compound; space group; case; method; remark; result
AgIn; P3m1; +0.8% biaxial strain in the (0001) plane; LDA; doubtful: the k-mesh, or the interpolation on it, may be too coarse; density of states within about 0.2 eV of the Fermi level 0.345 states/eV per atom
MoPt2-type VNi2; -; (100) plane strained biaxially by -1%; LDA; doubtful: the average over energy may be far from the value at the Fermi level itself, and can even change the other way; density of states within about 0.2 eV of the Fermi level 0.831 states/eV per atom
Sc5AlIn2N8; #3; -; PBEsol; -; "shortest distance from In to its first shell of neighbours 2.268 Å; longest distance from In to its first shell of neighbours 2.415 Å"
Cu6TaVSe8; #115; (001) plane strained biaxially by +2%; PBEsol; -; electron effective mass 1.39 electron masses